| formula | symmetry | case | functional | product of resistivity and electron mean free path in the ab plane [10⁻¹⁶ Ω m²] | c-axis resistivity–mean free path product [10⁻¹⁶ Ω m²] |
|---|---|---|---|---|---|
| WNbC2 | P-6m2 | - | DFT-PBEsol | 8.385 | 21.57 |
| ε-titanium hydride | I4/mmm, #139 | at a pressure of 7.5 GPa | DFT (r2SCAN) | 16.45 | 14.66 |
| hexagonal magnesium diboride | - | - | DFT-PBE | 8.502 | 10.60 |
| Cu | Fm-3m | -2.4% biaxial strain in the (001) plane | WC | 6.501 | 6.315 |